Computed values

* short-circuited TiN(111)/Pca2_1-Hf0.5Zr0.5O2(001)/TiN(111) heterostructure with each electrode terminated by its Ti plane, 8 cation planes thick, ordered alloy, rock-salt TiN strained to fit the film, abrupt single-domain model, polarization counted from cubic fluorite, with 1/2 O added and 1/2 H added for each outermost cation at its top interface, polarized toward the top interface, planes counted from the interface that the polarization points away from: r²SCAN+rVV10 (remark: not checked against measurements) layer-projected DOS at the Fermi energy, cation layer 7 0.029 per eV per cation, layer-projected DOS at the Fermi energy, cation layer 8 0.17 per eV per cation